## orthorhombic Mg<sub>2</sub>LaYSc<sub>2</sub>Pt<sub>4</sub> (No. 21)
DFT (PBEsol) results
E<sub>form</sub>: -0.92 eV per atom

## ScInS2 (P63/mmc)
TM results
E<sub>form</sub>: -1.39 eV per atom

## monoclinic Rb<sub>2</sub>SnCd<sub>2</sub>Te<sub>4</sub> (No. 12)
r²SCAN+SOC results
E<sub>form</sub>: -0.76 eV per atom

## monoclinic Ga<sub>2</sub>SeS<sub>4</sub> (No. 12)
HSE06+D3(BJ) results
E<sub>form</sub>: -0.59 eV per atom

## Pt2CuAl (I4/mmm)
DFT-LDA results
E<sub>form</sub>: -0.73 eV per atom

## Ga3SbTe2 (P-3m1)
hybrid DFT (HSE06) results
remark: doubtful: it includes the strain energy of another functional's geometry
E<sub>form</sub>: -0.15 eV per atom

## triclinic PbCd<sub>5</sub>Te<sub>3</sub>S<sub>3</sub> (No. 1)
PBEsol+D3(BJ) results
E<sub>form</sub>: -0.40 eV per atom

## trigonal TiSn<sub>2</sub>S<sub>4</sub>Se<sub>2</sub> (No. 164)
rVV10 results
E<sub>form</sub>: -0.69 eV per atom

## monoclinic Re<sub>3</sub>Al<sub>2</sub>Si<sub>4</sub> (No. 5)
revTPSS results
remark: doubtful: it includes the strain energy of another functional's geometry
E<sub>form</sub>: -0.43 eV per atom

## orthorhombic Y<sub>2</sub>ScRh<sub>3</sub>Ni<sub>3</sub>In<sub>3</sub> (No. 44)
DFT-LDA results
remark: doubtful: it includes the strain energy of another functional's geometry
E<sub>form</sub>: -0.55 eV per atom

## monoclinic ordered BiBr<sub>2</sub>I<sub>0.5</sub>Cl<sub>0.5</sub> (No. 8)
r²SCAN+D3(BJ) results
E<sub>form</sub>: -1.02 eV per atom

## In2Ga2As3P (R3m)
DFT (PBEsol) results
E<sub>form</sub>: -0.11 eV per atom